Cl-terminated Si(100)-(2×1), one Cl per dimer atom, etch step (*Si)SiCl3 + Br(g) → *Si• + SiBrCl3(g) (Br• breaking the last Si-Si back bond; once the site has reacted with 2 Cl2), 1.18 nm² cell by RPBE//r²SCAN+rVV10 (remark: r2SCAN+rVV10 missed its lab check on barriers; a lower path may exist; includes the strain of a crowded layer; semilocal DFT tends to lower or remove radicals' barriers) => reaction barrier with respect to the adsorbed reactant 0.62 eV